Calculations on SrAg₄Sb₂ (R-3m) with r2SCAN+SOC yield a density of states within about 0.2 eV of the Fermi level of 0.128 states/eV per atom.
Calculations on Li6InSn (P-6m2) with DFT-PBEsol yield a density of states within about 0.2 eV of the Fermi level of 0.406 states/eV per atom.
With r2SCAN-L, we obtain for ZrTi2Se6 (P-3m1) a density of states within about 0.2 eV of the Fermi level of 0.180 states/eV per atom.
Calculations on Ta (Im-3m) (+2% uniaxial strain along [001], other dimensions held) with HISS+SOC yield a density of states within about 0.2 eV of the Fermi level of 1.028 states/eV per atom and a mean Fermi velocity of 6.822 10⁵ m/s.
With r2SCAN+rVV10, we obtain for NiCoIn₂Sb₂ (R3m) (-1% (10-10) biaxial strain) a density of states within about 0.2 eV of the Fermi level of 0.283 states/eV per atom, an energy relative to the unstrained cell of 2.032 meV/atom and a mean in-plane stress, positive in tension of -1.700 GPa.
Calculations on Rh₆Sm₂BC (Fm-3m) with DFT-r2SCAN (remark: doubtful: the cell isn't fully relaxed) yield a density of states within about 0.2 eV of the Fermi level of 1.735 states/eV per atom, a spin polarisation near the Fermi level of 86.68 % and a largest spin moment on one atom of 5.319 μB.
With DFT (LDA), we obtain for Co₂Si (Fm-3m) a density of states within about 0.2 eV of the Fermi level of 1.474 states/eV per atom, a mean Fermi velocity of 2.963 10⁵ m/s, a spin polarisation near the Fermi level of -22.70 % and a largest spin moment on one atom of 0.180 μB.
With DFT-HSE06, we obtain for Ba2CuAu (P63/mmc) (-1.5% uniaxial strain along [1-100]) a density of states within about 0.2 eV of the Fermi level of 0.510 states/eV per atom, an energy relative to the unstrained cell of 1.023 meV/atom and a uniaxial stress, positive in tension of -0.542 GPa.
With r2SCAN+SOC, we obtain for PtMo₃ (P2/m) a density of states within about 0.2 eV of the Fermi level of 0.826 states/eV per atom and a mean Fermi velocity of 3.874 10⁵ m/s.
With HSE12s, we obtain for Ga₆AuLa (P4/mmm) (under an applied pressure of 15 GPa) a density of states within about 0.2 eV of the Fermi level of 0.172 states/eV per atom.
With TPSS, we obtain for GaCuMo₄ (I422) (at the lattice parameters of Ta₄CuGa) a density of states within about 0.2 eV of the Fermi level of 0.705 states/eV per atom.
Calculations on PtCu₃ (Pmm2) with HSEsol yield a density of states within about 0.2 eV of the Fermi level of 0.234 states/eV per atom and a mean Fermi velocity of 8.412 10⁵ m/s.
Calculations on ZnMg₃O (Pm-3m) with DFT-PBEsol yield a density of states within about 0.2 eV of the Fermi level of 0.227 states/eV per atom.
Calculations on AgBaO₂ (P4/mmm) with DFT-r2SCAN yield a density of states within about 0.2 eV of the Fermi level of 0.153 states/eV per atom, a mean Fermi velocity of 8.559 10⁵ m/s, a Drude plasma energy (mean over directions) of 4.261 eV, a Drude plasma energy (in the basal plane) of 5.211 eV, a Drude plasma energy (along c) of 0.405 eV and a resistivity times mean free path, ρλ (mean over directions) of 23.98 10⁻¹⁶ Ω m².
Calculations on Pt₄Ru (I4/m) with DFT-PBEsol yield a density of states within about 0.2 eV of the Fermi level of 1.338 states/eV per atom, a shear modulus (Hill average) of 122.6 GPa, a Young's modulus (Hill average) of 323.8 GPa, an elastic constant C11 of 445.7 GPa, an elastic constant C12 of 219.1 GPa and an elastic constant C13 of 238.1 GPa.
With vdW-DF-C09, we obtain for Cu₂Ni (I4/mmm) a density of states within about 0.2 eV of the Fermi level of 0.659 states/eV per atom and a mean Fermi velocity of 4.514 10⁵ m/s.
Calculations on NiPtMoTi (Pmmm) (at the lattice parameters of VMoPtNi) with SCAN yield a density of states within about 0.2 eV of the Fermi level of 0.600 states/eV per atom, a mean Fermi velocity of 4.434 10⁵ m/s and a largest spin moment on one atom of 0.003 μB.
Calculations on ordered Sn₀.₄Si₀.₆ (Imm2) (under an applied pressure of 1.5 GPa) with DFT-PBEsol yield a density of states within about 0.2 eV of the Fermi level of 0.080 states/eV per atom.
Calculations on Ga₂AuLa₃ (P4/mmm) with DFT-PBEsol (remark: doubtful) yield a density of states within about 0.2 eV of the Fermi level of 0.883 states/eV per atom.
Calculations on Al₂Pd₃ (I4/mmm) with SCAN+rVV10 yield a density of states within about 0.2 eV of the Fermi level of 0.304 states/eV per atom.
With PBEsol+D3, we obtain for Ca2AgCuP2 (P-6m2) a density of states within about 0.2 eV of the Fermi level of 0.152 states/eV per atom.
Calculations on RuSrBa₂O₆ (I4/m) (under biaxial strain of -1.5% in the (001) plane, other dimensions fixed) with SOGGA11 (remark: not the ground state) yield a density of states within about 0.2 eV of the Fermi level of 0.569 states/eV per atom, a spin polarisation near the Fermi level of 94.97 %, a largest spin moment on one atom of 1.247 μB, an energy relative to the unstrained cell of 4.936 meV/atom and a mean in-plane stress, positive in tension of -2.619 GPa.
Calculations on Al₂AgTi (P4mm) with DFT-r2SCAN yield a density of states within about 0.2 eV of the Fermi level of 0.487 states/eV per atom, a mean Fermi velocity of 4.187 10⁵ m/s, a shear modulus (Hill average) of 38.52 GPa, a Young's modulus (Hill average) of 103.4 GPa, an elastic constant C11 of 164.2 GPa and an elastic constant C12 of 73.45 GPa.
Calculations on Cu₃ZnMg₂ (R-3m) with WC yield a density of states within about 0.2 eV of the Fermi level of 0.390 states/eV per atom.
With N12, we obtain for PdSnSb (F-43m) (on the lattice of NiSnSb) a density of states within about 0.2 eV of the Fermi level of 0.547 states/eV per atom and a mean Fermi velocity of 7.503 10⁵ m/s.
With DFT-HSE06, we obtain for eta-Ti₃N₂ a density of states within about 0.2 eV of the Fermi level of 0.260 states/eV per atom, a shear modulus (Hill average) of 159.2 GPa, a Young's modulus (Hill average) of 389.7 GPa, an elastic constant C11 of 471.7 GPa, an elastic constant C12 of 97.03 GPa and an elastic constant C13 of 126.2 GPa.
With HSE12s, we obtain for AuMoHf₂ (P4/mmm) a density of states within about 0.2 eV of the Fermi level of 0.649 states/eV per atom and a mean Fermi velocity of 4.402 10⁵ m/s.
With r2SCAN+SOC, we obtain for LaGa6Si (P4/mmm) (on the lattice of LaGa6Al) (remark: doubtful) a density of states within about 0.2 eV of the Fermi level of 0.358 states/eV per atom.
With mBEEF, we obtain for HgCu₂O₃ (R-3m) a density of states within about 0.2 eV of the Fermi level of 0.664 states/eV per atom.
With DFT-PBEsol, we obtain for Ga₃Au₂Y (P6/mmm) (at the lattice parameters of YRh₂Ga₃) a density of states within about 0.2 eV of the Fermi level of 0.272 states/eV per atom, a Drude plasma energy (mean over directions) of 5.847 eV, a Drude plasma energy (in the basal plane) of 5.998 eV, a Drude plasma energy (along c) of 5.532 eV, a resistivity times mean free path, ρλ (mean over directions) of 13.62 10⁻¹⁶ Ω m² and a resistivity times mean free path, ρλ (in the basal plane) of 12.56 10⁻¹⁶ Ω m².
Calculations on Mn₂WSi (Fm-3m) with r2SCAN+rVV10 yield a density of states within about 0.2 eV of the Fermi level of 0.330 states/eV per atom and a mean Fermi velocity of 2.164 10⁵ m/s.
With DFT-r2SCAN, we obtain for WP (I4₁md) a density of states within about 0.2 eV of the Fermi level of 0.505 states/eV per atom, a mean Fermi velocity of 4.959 10⁵ m/s, a Drude plasma energy (mean over directions) of 5.079 eV, a Drude plasma energy (in the basal plane) of 4.937 eV, a Drude plasma energy (along c) of 5.351 eV and a resistivity times mean free path, ρλ (mean over directions) of 10.47 10⁻¹⁶ Ω m².